HSE06 on r2SCAN geometries predicts that a Ga atom (bonded to 5 O; 3.84 Å from the defect) at an O vacancy holding one H (charge +1; as H on metal; the missing O was bonded to 1 In and 3 Ga; nearest metals Ga at 1.9 Å, Ga at 1.9 Å, Ga at 2.2 Å, In at 2.3 Å and Ga at 3.4 Å) in amorphous indium gallium oxide with an atomic In:Ga ratio of 1:2 (remark: such values missed their lab check; a learned potential made the glass; the sign means little, as η is near 1) has a gallium-71 quadrupolar coupling C_Q of 17.4 MHz.
PBEsol gives the band of the rock of CH3 bonded to O (mixed with the O-C stretch of CH3 bonded to O; 5 modes per cell) at the reacting site after the step O-H* + O-Hf(OMe)3* → (O)2Hf(OMe)2* + MeOH (earlier: Hf(OMe)4 monomer binds at O-H and loses OMe as MeOH) on amorphous SiO2 with 4.1 OH per nm² (1.5 nm² cell) (remark: not checked against measurements; one small patch, and a learned potential made the glass; the product may have lower forms) an I$_{IR}$ per cell (E ⊥ surface) of 150 km/mol.